Computed values

DFT-r2SCAN gives monoclinic Sc4NSe2S (space group P2/m) a DOS at the Fermi level of 0.39 per eV per atom.